DFT results

Crystal & Symmetry & Method & Result \\
\hline
Sc4AsP2S & P2/m & DFT-r2SCAN & mean Bader basin volume (Sc) 10.7 Å³; mean Bader basin volume (As) 28.7 Å³; mean Bader basin volume (P) 27.2 Å³; mean Bader basin volume (S) 25.9 Å³ \\
Sr2ZnSe3 & Pnma & r2SCAN+rVV10 & mean Bader basin volume (Sr) 19.4 Å³; mean Bader basin volume (Zn) 14.0 Å³; mean Bader basin volume (Se) 35.0 Å³ \\